Calculated properties

Formula	Symmetry	System	Functional	Result	observed
NiFe	P4/nmm	-2% biaxial strain in the (110) plane	PET-OMat-S (machine-learned potential)	strain energy 3.394 meV atom⁻¹; mean in-plane stress (negative in compression) -2.663 GPa	-
Co4B3	#15	at a pressure of 7.5 GPa	DFT-PBEsol	a-axis lattice constant 6.204 Å; b-axis lattice constant 4.807 Å; c-axis lattice parameter 7.487 Å; density 8.120 g/cm^3; average nearest-neighbor distance 1.929 Å; minimum distance from Co to its nearest neighbors 1.960 Å	-
Ba2SnTiO6	#123	in the Pb2SnTiO6 lattice	PBE0	calculated E_gap 4.07 eV	-
YGa2AlN4	#6	+0.8% biaxial strain parallel to (001)	PET-OMAD-S (machine-learned potential)	strain energy 1.321 meV atom⁻¹; mean in-plane stress (negative in compression) 1.953 GPa	-
indium monosulfide (InS)	#186	-	DFT (LDA)	electron band mass 0.11 m0	InS (orthorhombic, Pnnm): electron mass = 0.4 m_e
Sc2GaAlO6	#146	-	WC	calculated E_gap 4.32 eV	-
Bi2FeAlO6	R3	-	DFT-r2SCAN	net magnetic moment μ 0.50 μB per atom	-
InNi2BiSb2	#160	-	PET-OMat-S (machine-learned potential)	cell volume per atom 22.1 Å^3/atom	-
Tl2CrMnCl6	#123	-	DFT-PBE	density of states within about 0.2 eV of the Fermi energy 0.092 states/eV per atom; spin polarisation in the vicinity of the Fermi level 96.62 %; max. atomic spin moment m_s 4.339 μ_B	-
ordered Mg0.8Zn0.2O	#166	-	PW91	calculated E_gap 3.54 eV	-
In2GaP3	#119	-	DFT (LDA)	ΔE_f -0.26 eV per atom	-
Mo6InS8	#148	(0001) in-plane biaxial strain of -2.25%, no out-of-plane cell relaxation	DFT-r2SCAN	strain energy 9.234 meV atom⁻¹; mean in-plane stress (negative in compression) -3.831 GPa	-